2H-MoSe₂ (space group P63/mmc) doped with 2.0×10²¹ cm⁻³ rhenium occupying 12.5% of the molybdenum sites, bulk layered crystal, periodic array of neutral dopants, at the undoped r2SCAN+rVV10 lattice, site symmetry -6m2 by r²SCAN+rVV10 (remark: not checked against measurements) → mean nearest-neighbor distance of Re 2.510 Å, displacement of Re from the lattice site 0.00 Å, mean nearest-neighbor distance of the replaced atom in the undoped host 2.530 Å